| compound | case | method | remark | interaction energy (0.35 Å apart) [eV] | interaction energy (0.4 Å apart) [eV] | interaction energy (0.45 Å apart) [eV] | interaction energy (0.5 Å apart) [eV] | interaction energy (0.6 Å apart) [eV] | interaction energy (0.7 Å apart) [eV] |
|---|---|---|---|---|---|---|---|---|---|
| neutral Mo atom interacting with a neutral I atom in vacuum | lowest electronic state found, relative to the separate atoms | scalar-relativistic r2SCAN | not checked against measurements | 8576.2 | 5899.5 | 4247.4 | 3161.5 | 1818.5 | 1054.1 |